{"formula": "CaMn4O8", "sg": "P-1", "xc": "r²SCAN+U", "shear modulus [GPa]": 50, "E-modulus [GPa]": 127}
{"formula": "Er3Pd4Al4", "sg": "Immm", "xc": "r2SCAN meta-GGA", "shear modulus [GPa]": 21, "E-modulus [GPa]": 60}
{"formula": "SiSe2", "sg": "P2_1/c", "xc": "r²SCAN+D4", "shear modulus [GPa]": 9, "E-modulus [GPa]": 22}
{"formula": "MgTa3Os4", "sg": "I4/mmm", "xc": "r2SCAN meta-GGA", "shear modulus [GPa]": 141, "E-modulus [GPa]": 361}
{"formula": "MgZr3N4", "sg": "I4/mmm", "xc": "r²SCAN+rVV10", "shear modulus [GPa]": 176, "E-modulus [GPa]": 426}
{"formula": "Nb2Be", "sg": "I4/mcm", "xc": "r2SCAN meta-GGA", "shear modulus [GPa]": 91, "E-modulus [GPa]": 232}
{"formula": "Cu2GeSe3", "sg": "Cc", "xc": "r2SCAN meta-GGA", "shear modulus [GPa]": 30, "E-modulus [GPa]": 77}
{"formula": "Sc2GaTe", "sg": "P63/mmc", "xc": "DFT-LDA", "shear modulus [GPa]": 37, "E-modulus [GPa]": 96}